Computed values

Formula; Space group; Method; Bulk modulus [GPa]
ThAu2Si2; I4/mmm; DFT (r2SCAN); 137
ScTiO; P4/nmm; DFT (r2SCAN); 148
Cu3Li2Si; No. 166; DFT (r2SCAN); 91
Zr3Hf2Ge2Sb2; No. 63; r2SCAN+rVV10; 131
Th4CN3; I4/mmm; DFT (r2SCAN); 177
DyCu3Mn4O12; Im-3; DFT (r2SCAN); 232
TaTi2C; No. 12; DFT (r2SCAN); 171
Ga4Ca2Si5O18; No. 66; DFT (r2SCAN); 117